With WC, we obtain for a neutral Xe interstitial in BaPbOsO6 in P312 (27-atom cell, from the pure elements) (remark: doubtful: it includes the strain energy of another functional's geometry) a formation energy E_f of 1.71 eV.
With DFT-HSE06, we obtain for Sr4RuGaO8 in Cmmm (remark: not the ground state) a computed widest band gap in the vicinity of the Fermi level of 2.349 eV, a computed occupied-unoccupied gap of 2.349 eV and a largest local spin magnetic moment μ_spin of 1.796 μ_B.
Calculations on Cd_Ga (4-fold site) in MgZnGa4O8 in No. 12 (site fraction 1/8) with BLYP+D3(BJ) (remark: doubtful: it includes the strain energy of another functional's geometry) yield a substitution energy E_sub of 3.34 eV.
Calculations on a neutral Zn vacancy (site 2 of 4) in Ta3MoZn8 in P3m1 (36-atom cell) with r2SCAN+SOC yield a density of electronic states g(E) within roughly 0.4 eV on either side of the Fermi level of 0.453 states/eV per atom.